First-principles data

Task: estimate the RPBE on rescaled r²SCAN geometries result for the Mg-O pair (Mg on Al's site and interstitial O) in Al (Fm-3m) (108-site supercell, 1.96 Å apart, sharing 3 host neighbours, O beside 3 Al) (remark: not checked against measurements; takes r2SCAN's k-mesh correction, which is too large for this functional).
Answer: binding energy (positive if they attract) 0.214 eV

Q: What does HSE06+rVV10 on r²SCAN+rVV10 geometries give for one Hf atom on free-standing monolayer h-BN with a four-atom hole (one N and its three neighbours) (remark: the same calculation in r2SCAN+rVV10 missed its lab check)?
A: The binding energy (at its deepest site, against the free atom, positive if bound) is 14.49 eV and the energy relative to an adatom on the pristine sheet (at its deepest site) is -13.71 eV.

Q: What does RPBE on r²SCAN+rVV10 geometries give for single Ti atom on S-deficient freestanding monolayer 1T-HfS$_2$, with a closest pair of S atoms removed from the top and bottom surfaces (remark: the same calculation in r2SCAN+rVV10 missed its lab check)?
A: The binding energy (at its deepest site, against the free atom, positive if bound) is 4.52 eV and the energy relative to an adatom on the pristine sheet (at its deepest site) is -0.45 eV.

Q: What does RPBE on rescaled r²SCAN geometries give for the Mg-O pair (Mg on Cu's site and interstitial O) in Cu (Fm-3m) (108-site supercell, 4.07 Å apart, sharing 1 host neighbour, O beside 6 Cu) (remark: not checked against measurements)?
A: The binding energy (positive if they attract) is 0.022 eV.

Q: What does rev-vdW-DF2 on r²SCAN+rVV10 geometries give for one Pt atom on free-standing graphene with a single C vacancy whose 3 rim atoms are replaced by N (remark: the same calculation in r2SCAN+rVV10 missed its lab check)?
A: The binding energy (at its deepest site, against the free atom, positive if bound) is 3.17 eV, the energy relative to the free atom (at the transition state for passing through) is -1.02 eV, the energy relative to an adatom on the pristine sheet (at its deepest site) is -1.31 eV and the energy relative to an adatom on the pristine sheet (at the transition state for passing through) is 0.83 eV.

Q: What does RPBE on r²SCAN+rVV10 geometries give for one Sr atom on free-standing pristine monolayer 1H-MoTe2 (remark: the same calculation in r2SCAN+rVV10 missed its lab check)?
A: The binding energy (at its deepest site, against the free atom, positive if bound) is 0.42 eV and the energy relative to the free atom (at the transition state for passing through) is 2.71 eV.

Task: estimate the r²SCAN+rVV10 result for single Ta atom on S-deficient freestanding monolayer 1T-PtS$_2$, with a closest pair of S atoms removed from the top and bottom surfaces (remark: this method missed its lab check; the empty opening is metastable; a lower state that displaces an atom of the sheet isn't counted).
Answer: binding energy (at its deepest site, against the free atom, positive if bound) 8.58 eV and energy relative to bulk Ta (at its deepest site) -0.28 eV

Task: estimate the r²SCAN+rVV10 result for a single Ta atom on free-standing monolayer 1H-MoS$_2$ doped with O at both S sites of one column (remark: this method missed its lab check; a lower state that displaces an atom of the sheet isn't counted).
Answer: binding energy (at its deepest site, against the free atom, positive if bound) 5.51 eV, energy relative to bulk Ta (at its deepest site) 2.79 eV and energy relative to an adatom on the pristine sheet (at its deepest site) -2.39 eV

Q: What does HSE06+rVV10 on r²SCAN+rVV10 geometries give for one Mo adatom on free-standing graphene with an isolated C vacancy at a biaxial tensile strain of 2% (remark: the same calculation in r2SCAN+rVV10 missed its lab check)?
A: The binding energy (at its deepest site, against the free atom, positive if bound) is 7.81 eV, the energy relative to the free atom (at the transition state for passing through) is -4.11 eV, the energy relative to an adatom on the pristine sheet (at its deepest site) is -7.48 eV and the energy relative to an adatom on the pristine sheet (at the transition state for passing through) is -3.78 eV.

Q: What does r2SCAN meta-GGA give for the Al-O pair (Al on Ir's site and O off-centre on a vacant Ir site) in Ir (Fm-3m) (108-site supercell, 4.57 Å apart, on lattice sites 3.85 Å apart, sharing no host neighbours, O beside 3 Ir) (remark: this method missed its lab check on indium's pairs in Cu and Ag; may include binding to the vacancy beside O)?
A: The binding energy (positive if they attract) is -0.172 eV.

Task: estimate the rev-vdW-DF2 result for isolated Ga atom on a suspended pristine 1H-NbS$_2$ monolayer (remark: the same calculation in r2SCAN+rVV10 missed its lab check).
Answer: binding energy (at its deepest site, against the free atom, positive if bound) 3.43 eV, energy relative to the free atom (at the transition state for passing through) 0.73 eV, energy relative to bulk Ga (at its deepest site) -0.76 eV and energy relative to bulk Ga (at the transition state for passing through) 3.40 eV

Task: estimate the rev-vdW-DF2 on r²SCAN+rVV10 geometries result for single Li atom on free-standing ML 1H-WSe$_2$ with a pair of nearest-neighbour vacant Se columns (remark: the same calculation in r2SCAN+rVV10 missed its lab check).
Answer: binding energy (at its deepest site, against the free atom, positive if bound) 2.12 eV, energy relative to the free atom (at the transition state for passing through) -0.89 eV, energy relative to an adatom on the pristine sheet (at its deepest site) -1.09 eV and energy relative to an adatom on the pristine sheet (at the transition state for passing through) 0.14 eV

Task: estimate the RPBE on r²SCAN+rVV10 geometries result for one W adatom on free-standing monolayer 1H-MoS$_2$ with three vacant S columns around one ring (remark: the same calculation in r2SCAN+rVV10 missed its lab check; a lower state that displaces an atom of the sheet isn't counted).
Answer: binding energy (at its deepest site, against the free atom, positive if bound) 6.57 eV and energy relative to an adatom on the pristine sheet (at its deepest site) -5.26 eV

Task: estimate the r²SCAN+rVV10 result for one Au atom on a free-standing 1H-MoS$_2$ sheet with an isolated Mo vacancy (remark: this method missed its lab check).
Answer: binding energy (at its deepest site, against the free atom, positive if bound) 4.27 eV, energy relative to the free atom (at the transition state for passing through) -4.02 eV, energy relative to bulk Au (at its deepest site) -0.45 eV, energy relative to bulk Au (at the transition state for passing through) -0.20 eV, energy relative to an adatom on the pristine sheet (at its deepest site) -3.22 eV and energy relative to an adatom on the pristine sheet (at the transition state for passing through) -2.98 eV

Q: What does rev-vdW-DF2 on r²SCAN+rVV10 geometries give for one Pd atom on free-standing pristine monolayer 1H-MoTe2 (remark: the same calculation in r2SCAN+rVV10 missed its lab check)?
A: The binding energy (at its deepest site, against the free atom, positive if bound) is 2.53 eV and the energy relative to the free atom (at the transition state for passing through) is -1.54 eV.

Q: What does r²SCAN+rVV10 give for one Ru atom on free-standing monolayer 1H-WSe2 with a vacancy of one W and three of its Se neighbours (cut from the upper face) (remark: this method missed its lab check)?
A: The binding energy (at its deepest site, against the free atom, positive if bound) is 6.98 eV, the energy relative to the free atom (at the transition state for passing through) is -5.93 eV, the energy relative to bulk Ru (at its deepest site) is -0.31 eV, the energy relative to bulk Ru (at the transition state for passing through) is 0.74 eV, the energy relative to an adatom on the pristine sheet (at its deepest site) is -4.81 eV and the energy relative to an adatom on the pristine sheet (at the transition state for passing through) is -3.76 eV.

Q: What does RPBE on r²SCAN+rVV10 geometries give for one Cr atom on free-standing single-layer h-BN with one missing B atom, under 4% biaxial tensile strain (remark: the same calculation in r2SCAN+rVV10 missed its lab check)?
A: The binding energy (at its deepest site, against the free atom, positive if bound) is 8.75 eV, the energy relative to the free atom (at the transition state for passing through) is -8.02 eV, the energy relative to an adatom on the pristine sheet (at its deepest site) is -8.85 eV and the energy relative to an adatom on the pristine sheet (at the transition state for passing through) is -8.11 eV.

Q: What does RPBE on r²SCAN+rVV10 geometries give for one Fe atom on a perfect hexagonal SiO$_2$ bilayer sheet without a substrate (remark: the same calculation in r2SCAN+rVV10 missed its lab check)?
A: The binding energy (at its deepest site, against the free atom, positive if bound) is -0.20 eV and the energy relative to the free atom (at the transition state for passing through) is 1.07 eV.

Task: estimate the r²SCAN+rVV10 result for single Pd atom on suspended single-layer 1T-PtSe$_2$ with one V_Se in the top face (remark: this method missed its lab check).
Answer: binding energy (at its deepest site, against the free atom, positive if bound) 4.86 eV, energy relative to the free atom (at the transition state for passing through) -1.77 eV, energy relative to bulk Pd (at its deepest site) -0.42 eV, energy relative to bulk Pd (at the transition state for passing through) 2.67 eV, energy relative to an adatom on the pristine sheet (at its deepest site) -2.15 eV and energy relative to an adatom on the pristine sheet (at the transition state for passing through) 0.94 eV

Task: estimate the r²SCAN+rVV10 result for one Ir atom adsorbed on 2% biaxially tensile-strained free-standing pristine monolayer 1H-MoS$_2$ (remark: this method missed its lab check).
Answer: binding energy (at its deepest site, against the free atom, positive if bound) 3.32 eV, energy relative to the free atom (at the transition state for passing through) -1.31 eV, energy relative to bulk Ir (at its deepest site) 4.27 eV and energy relative to bulk Ir (at the transition state for passing through) 6.28 eV

Task: estimate the RPBE on rescaled r²SCAN geometries result for the Al-Al pair (Al on Ru's site) in Ru (P63/mmc) (96-site supercell, 3.77 Å apart, on lattice sites 3.79 Å apart, sharing 4 host neighbours) (remark: the same calculation in r2SCAN missed its lab check on indium's pairs in Cu and Ag; the interaction reaches far, so further shells and periodic images may matter).
Answer: binding energy (positive if they attract) -0.008 eV

Task: estimate the r2SCAN meta-GGA result for a pair of nitrogen and oxygen interstitials in CuAl$_2$ (No. 140) (θ phase, 96-site supercell, N–O distance 4.93 Å, no common host neighbours, N coordinated by 4 Al and O by 4 Al) (remark: not checked against measurements).
Answer: binding energy (positive if they attract) -0.041 eV

Task: estimate the rev-vdW-DF2 on r²SCAN+rVV10 geometries result for single Hf atom on free-standing ML 1H-MoS$_2$ with a pair of nearest-neighbour vacant S columns (remark: the same calculation in r2SCAN+rVV10 missed its lab check; a lower state that displaces an atom of the sheet isn't counted).
Answer: binding energy (at its deepest site, against the free atom, positive if bound) 6.76 eV and energy relative to an adatom on the pristine sheet (at its deepest site) -4.15 eV

Q: What does PBEsol on rescaled r²SCAN geometries give for the Ti–Ti solute pair (both atoms on Mo lattice sites) in Mo (No. 229) (108-site supercell, 5.24 Å apart, on lattice sites 5.23 Å apart, sharing no host neighbours) (remark: the same calculation in r2SCAN missed its lab check on indium's pairs in Cu and Ag)?
A: The binding energy (positive if they attract) is -0.021 eV.

Q: What does RPBE on r²SCAN+rVV10 geometries give for one bismuth atom on an unsupported 1H-phase MoTe$_2$ monolayer with one tellurium vacancy on the upper side (remark: the same calculation in r2SCAN+rVV10 missed its lab check)?
A: The binding energy (at its deepest site, against the free atom, positive if bound) is 2.72 eV, the energy relative to the free atom (at the transition state for passing through) is 2.62 eV, the energy relative to an adatom on the pristine sheet (at its deepest site) is -2.72 eV and the energy relative to an adatom on the pristine sheet (at the transition state for passing through) is 2.63 eV.

Q: What does RPBE on r²SCAN+rVV10 geometries give for one Co atom on free-standing single-layer h-BN with one missing B atom, under 4% biaxial tensile strain (remark: the same calculation in r2SCAN+rVV10 missed its lab check)?
A: The binding energy (at its deepest site, against the free atom, positive if bound) is 7.63 eV and the energy relative to an adatom on the pristine sheet (at its deepest site) is -7.46 eV.

Task: estimate the RPBE on r²SCAN+rVV10 geometries result for a single Cs atom on free-standing graphene with a divacancy whose rim is decorated with one H on each of its 4 atoms (remark: the same calculation in r2SCAN+rVV10 missed its lab check).
Answer: binding energy (at its deepest site, against the free atom, positive if bound) 1.20 eV, energy relative to the free atom (at the transition state for passing through) 6.33 eV, energy relative to an adatom on the pristine sheet (at its deepest site) -0.10 eV and energy relative to an adatom on the pristine sheet (at the transition state for passing through) 7.43 eV

Task: estimate the rev-vdW-DF2 on r²SCAN+rVV10 geometries result for individual Cu atom on free-standing graphene with a pore-6 defect (six atoms of one ring removed), its 6 edge atoms each decorated with a single H (remark: the same calculation in r2SCAN+rVV10 missed its lab check).
Answer: binding energy (at its deepest site, against the free atom, positive if bound) 0.69 eV and energy relative to an adatom on the pristine sheet (at its deepest site) -0.31 eV

Task: estimate the r²SCAN+rVV10 result for one Li atom on free-standing pristine monolayer 1H-MoS2, at 2% biaxial tension (remark: this method missed its lab check).
Answer: binding energy (at its deepest site, against the free atom, positive if bound) 2.23 eV and energy relative to bulk Li (at its deepest site) -0.61 eV

Q: What does rev-vdW-DF2 on r²SCAN+rVV10 geometries give for one Ru atom on free-standing pristine monolayer 1H-MoS2, at 6% biaxial tension (remark: the same calculation in r2SCAN+rVV10 missed its lab check)?
A: The binding energy (at its deepest site, against the free atom, positive if bound) is 4.65 eV.

Q: What does HSE06+rVV10 on r²SCAN+rVV10 geometries give for single Pd atom on free-standing monolayer 1H-MoSe$_2$ with a V_MoSe6 vacancy complex (one Mo and its six Se neighbours missing) (remark: the same calculation in r2SCAN+rVV10 missed its lab check; includes a lasting relaxation of the sheet; the empty opening is metastable)?
A: The binding energy (at its deepest site, against the free atom, positive if bound) is 4.61 eV, the energy relative to the free atom (at the transition state for passing through) is -3.67 eV, the energy relative to an adatom on the pristine sheet (at its deepest site) is -2.54 eV and the energy relative to an adatom on the pristine sheet (at the transition state for passing through) is -1.59 eV.

Task: estimate the RPBE on r²SCAN+rVV10 geometries result for isolated In atom on a suspended pristine 1H-MoTe$_2$ monolayer (remark: the same calculation in r2SCAN+rVV10 missed its lab check).
Answer: binding energy (at its deepest site, against the free atom, positive if bound) 0.60 eV and energy relative to the free atom (at the transition state for passing through) 2.74 eV